1. tetragonal ZrCuSn2 (P4/nmm): r2SCAN (remark: metallic, and in good metals electrons carry most of the heat) electronic thermal conductivity κ_e at room temperature estimated using the Wiedemann-Franz law 25 W m-1 K-1, K/G 2.16, longitudinal speed of sound 4.49 km/s, speed of sound (transverse waves) 2.40 km/s, mean sound velocity v_m 2.68 km/s, Debye temp. 294 K, minimum phonon thermal conductivity 0.70 W m-1 K-1
2. V12Zn3Si (Pmmm): r2SCAN average QTAIM atomic volume of V 12.3 Å³, average QTAIM atomic volume of Zn 16.2 Å³, average QTAIM atomic volume of Si 18.0 Å³
3. orthorhombic TiFe3 (Cmcm): r2SCAN magnetization M 1.38 μ_B/atom
4. tetragonal VCr2 (I4/mmm): r2SCAN ε_2 at 0.5 eV excluding the intraband (Drude) term 32, ε_2 at 0.75 eV excluding the intraband (Drude) term 14, ε_2 at 1 eV excluding the intraband (Drude) term 19, ε_2 at 1.25 eV excluding the intraband (Drude) term 14, ε_2 at 1.5 eV excluding the intraband (Drude) term 13, ε_2 at 2 eV excluding the intraband (Drude) term 28
5. Sr2LuFeO6 (Fm-3m): r2SCAN+U density of states effective mass for electrons 4.8 m_0, N_c at room temperature 2.7e+20 cm⁻³, energy difference from the first conduction band to the next with the same spin 0.04 eV, effective mass of a hole (m*_h) 2.9 m_0, density of states effective mass of holes 5.9 m_0, 300 K effective density of valence-band states N_V 3.6e+20 cm⁻³
6. orthorhombic LiBa2AlSi2 (Ibam): r2SCAN reflection dip wavelength λ_dip 400 nm, minimum reflectance of the dip 43 %
7. orthorhombic Mg5Ir2Cu (Pbam): r2SCAN theoretical band gap 0.00 eV
8. Ni2Ga2Si (P-3m1): r2SCAN bulk modulus K 159 GPa
9. K3Ti2TaO8 (P-3m1): r2SCAN theoretical smallest direct band-gap energy E_g,dir 3.64 eV, theoretical fundamental gap including spin–orbit effects 3.38 eV
10. rhombohedral RbGdTeS (R3m): r2SCAN+rVV10 shifted to the HSE06 gap theoretical absorption onset energy minus bandgap 0.51 eV, E_onset (direct absorption, α = 10/μm) 2.78 eV, 589 nm absorption coefficient due to k-conserving transitions 0.00 per μm, photovoltaic efficiency limit of a 0.5 μm film from direct optical transitions 9.1 %
11. Rh6Zn5B (Immm): r2SCAN orbital-resolved DOS at E_F for Rh 4d (eV⁻¹ per Rh atom) 0.66, orbital-resolved DOS at E_F for Zn 3d (eV⁻¹ per Zn atom) 0.021, orbital-resolved DOS at E_F for B 2p (eV⁻¹ per B atom) 0.20
12. monoclinic ordered In0.5Ga0.5F2 (C2/c): r2SCAN K/G 1.83, longitudinal speed of sound 3.72 km/s, speed of sound (transverse waves) 2.09 km/s, mean sound velocity v_m 2.33 km/s, Debye temp. 286 K, minimum phonon thermal conductivity 0.75 W m-1 K-1
13. tetragonal Sc2TiAuO (P4/mmm): r2SCAN DOS at the Fermi level 0.33 per eV per atom
14. monoclinic Zr5MoN6 (C2/m): r2SCAN (remark: metallic, and in good metals electrons carry most of the heat) K/G 1.89, longitudinal speed of sound 7.84 km/s, speed of sound (transverse waves) 4.37 km/s, mean sound velocity v_m 4.87 km/s, Debye temp. 638 K, minimum phonon thermal conductivity 1.8 W m-1 K-1
15. orthorhombic CaCl2 (Pbca): r2SCAN VB1–VB2 splitting 0.00 eV
16. tetragonal WRhPt (I4mm): r2SCAN average QTAIM charge of W 0.94 e, average QTAIM charge of Rh -0.35 e, average QTAIM charge of Pt -0.59 e